We ran GW (G₀W₀@PBE) on dimagnesium iron hexahydride (Mg₂FeH₆) (Fm3̄m, No. 225) and found that its computed energy gap is 2.96 eV.

When PtPd₃CoRu₅ (Pmm2, No. 25) (same cell size and shape as Fe₅CoPd₃Pt) is calculated with PBEsol, the net spin moment is 0.14 Bohr magnetons per atom.

When Ti₂Si₂MoC₅ (P3m1, No. 156) is calculated with PBEsol+SOC, the DOS near E_F (about ±0.2 eV) is 0.395 states/eV per atom.

When Cr₃Pb₂As₂O₂ (I4̄m2, No. 119) (under biaxial strain of -3% in the (001) plane) is calculated with HSE06 (remark: doubtful: it relaxed to a cell whose proportions differ from the given one's by over 8%), the net spin moment is 0.41 Bohr magnetons per atom.

We ran r2SCAN+D3(BJ)-ATM on Al₆Sn₄TiHf (I4̄2m, No. 121) (same cell size and shape as HfTiGa₄Al₆) and found that its computed energy gap is 0.00 eV.

We ran TM on Nb4SiC3 (P63/mmc) (on the lattice of Nb4GaC3) and found that its DOS near E_F (about ±0.4 eV) is 0.473 states/eV per atom.

When Sn₄NiPd₂ (R3̄m, No. 166) (+1.5% uniaxial strain parallel to [11̄00]) is calculated with HSE06, the DOS near E_F (about ±0.2 eV) is 0.290 states/eV per atom, the strain-induced change in total energy is 1.104 meV per atom and the tension-positive uniaxial stress is 1.043 GPa.

When NiAu₅As (P4/mmm, No. 123) is calculated with MACE-MPA-0 (machine-learned potential), the bulk modulus B is 99 GPa.

When C₁₆H₁₁IS (P1, No. 1) is calculated with r2SCAN+D3(BJ), the cell volume per atom is 11.4 Å3/atom.

We ran HSE06 on HfSeTe (I2₁2₁2₁, No. 24) and found that its density is 5.539 g/cm3, its mean nearest-neighbour distance is 2.580 Å, its unit cell dimension a is 6.316 Å, its lattice parameter b is 6.519 Å, its unit cell dimension c is 11.22 Å and its average distance from the Hf site to its 4 nearest neighbors is 2.617 Å.

When Ga₇P₅As₂ (I4̄m2, No. 119) (same cell size and shape as In₇P₅As₂) is calculated with HSE06, the computed energy gap is 0.34 eV.

When SnPb₂Cd₂Se₅ (I4/mmm, No. 139) (4 GPa) is calculated with PET-OMAD-S (machine-learned potential), the cell volume per atom is 24.0 Å3/atom.

When Sr₃AsClBr₂ (P4/mmm, No. 123) (+1% (001) biaxial strain, out-of-plane dimension fixed) is calculated with HSE06, the computed minimum direct band gap is 2.360 eV, the m_h* (harmonic average over directions) is 0.416 m_0, the strain-induced change in total energy is 1.562 meV per atom and the average in-plane stress (σ_xx + σ_yy)/2 (tensile > 0) is 0.825 GPa.

When AgIn₅SeS₇ (R3m, No. 160) (same cell size and shape as Sc₅AgSeS₇) is calculated with vdW-DF-cx (remark: doubtful: the gap is so narrow that the bands may be crossed or inverted), the computed minimum direct band gap is 0.247 eV.

We ran PET-OMat-S (machine-learned potential) on GaAg₂Mn (P4/mmm, No. 123) and found that its E_f is 0.08 eV atom⁻¹.

We ran PBEsol+DMFT on Fe6PtNi (Fm-3m) (+2.25% biaxial strain in the (110) plane, other dimensions held) and found that its max. long-lived d moment (PM state) is 2.062 Bohr magnetons and its largest instantaneous d-shell magnetic moment is 2.522 Bohr magnetons.

When BaFeS2O8 (P-3m1) (+1.5% uniaxial strain along [0001], other dimensions held) is calculated with PBEsol, the net spin moment is 0.33 Bohr magnetons per atom.

We ran PBEsol on Cu₂SrS₂ (I4/mmm, No. 139) and found that its computed minimum direct band gap is 1.000 eV.

When barium zinc oxide (BaZnO₂) (P3₁21, No. 152) (-2.4% (101̄0) biaxial strain, out-of-plane dimension fixed) is calculated with PBEsol (remark: doubtful), the m_h* (harmonic average over directions) is 3.270 m_0.

When Cr₂IrSbO₈ (Cmmm, No. 65) (same cell size and shape as IrCr₂BiO₈) is calculated with r2SCAN (remark: doubtful), the computed energy gap is 0.00 eV.

When In₇Ag₂LaCa₂ (R3̄m, No. 166) is calculated with rVV10 (remark: doubtful: it includes the strain energy of another functional's geometry), the E_f is -0.27 eV atom⁻¹.

We ran PBEsol+U on La3Mg4Y (P4/mmm) (on the lattice of Sr3Mg4Y) and found that its DOS near E_F (about ±0.2 eV) is 1.224 states/eV per atom.

We ran HSE06 on red lead (Pb₃O₄) and found that its computed energy gap is 2.08 eV. Measurements on Pb3O4 (P42/mbc) find a band gap of 2.1 eV (diffuse reflectance spectroscopy).

When Pt₅Ni₃Si₄ (I4̄2m, No. 121) (58% unlike-species pairs, I4̄2m ordering) is calculated with PBEsol, the cell volume per atom is 14.2 Å3/atom.